Formula	Space group	Case	Functional	Remark	ΔE$_{sub}$ [eV]
CsRb$_3$Cu$_2$P$_2$	Pm, no. 6	K on the Cs site, 1 in 4	HSE06	doubtful: it includes the strain energy of another functional's geometry	-0.1
Fe2Al3Si	Fd-3m	Ga substituting for Si, 1 in 4	r2SCAN	-	1.0
Cu2BiInSe4	I-42m	Ti substituting for Bi, 1 in 4	r²SCAN+D3(BJ)	-	-2.2
Rh3CuGa4	C2/m	Co substituting for Rh (12-fold site), 1 in 12	r2SCAN	-	1.1
ilmenite cadmium metastannate	R$\bar{3}$, no. 148	S on the O site, 1 in 24	OFR2	doubtful: it includes the strain energy of another functional's geometry	2.6
Ba4SbSe2Br	I4/mmm	S substituting for Se, 1 in 8	PBEsol	-	0.0
1T-zirconium ditelluride	-	Ag on the Zr site, 1 in 9	HSE06	doubtful: it includes the strain energy of another functional's geometry	4.6
CZTS (Cu$_2$ZnSnS$_4$)	I$\bar{4}$2m, no. 121	Se on the Sn site, 1 in 4	PET-MAD-S 1.6 (machine-learned potential)	-	2.7
LiZrRhSn	F$\bar{4}$3m, no. 216	Ni on the Rh site, 1 in 8	r2SCAN	-	1.9
Pb$_5$SnS$_3$Se$_3$	Pmm2, no. 25	Cl on the S site (site 1 of 3), 1 in 12	r2SCAN	doubtful	-0.4
Ca3VN3	Cmcm	Cr substituting for V, 1 in 4	r²SCAN+rVV10	-	1.2
Ag$_4$Hg$_3$Sn$_2$Se$_9$	P1, no. 1	In on the Hg site (site 1 of 3), 1 in 6	PBEsol	-	-0.6
HfAsO$_4$F	C2/m, no. 12	Se on the O site (site 1 of 3), 1 in 16	r2SCAN	-	3.3
Mo$_2$V$_2$S$_5$Te$_3$	P3m1, no. 156	Bi on the Te site (site 1 of 3), 1 in 9	HSE06	doubtful: it includes the strain energy of another functional's geometry	1.2
211 MAX phase Ta$_2$AlC	-	Si on the Al site, 1 in 8	PBEsol	doubtful	0.1
Sc$_2$CrH$_6$	Fm$\bar{3}$m, no. 225	vanadium on the Cr site, 1 in 4	PBEsol	-	1.0
4Hb-TaS2	P63/mmc	Sb substituting for Ta (site 1 of 2), 1 in 12	SevenNet-l3i5 (machine-learned potential)	doubtful: it includes the strain energy of another functional's geometry	3.5
FePt$_3$Ni$_{12}$	Fmmm, no. 69	Au on the Ni site (next to 8 Ni and 4 Pt), 1 in 24	r2SCAN	-	0.7
BaMgAu	P$\bar{6}$m2, no. 187	Sr on the Ba site, 1 in 8	vdW-DF3-opt2	doubtful: it includes the strain energy of another functional's geometry	0.0
W3MoS5Te3	P3m1	Nb substituting for W (site 1 of 3), 1 in 9	optB88-vdW	doubtful: it includes the strain energy of another functional's geometry	-1.2
NaMg$_2$AlS$_4$	I$\bar{4}$2m, no. 121	Si on the Al site, 1 in 8	PBEsol	-	3.0
pentatantalum trisilicide (Ta$_5$Si$_3$)	Fmmm, no. 69	Sn on the Si site (site 1 of 3), 1 in 12	PET-OMat-S (machine-learned potential)	-	1.6
Sr$_4$SnO$_6$	R$\bar{3}$c, no. 167	Ge on the Sn site, 1 in 4	PBEsol	-	-0.2
InAl$_4$BAs$_6$	P3m1, no. 156	Sn on the As site (site 4 of 6), 1 in 24	PET-OMat-S (machine-learned potential)	-	1.9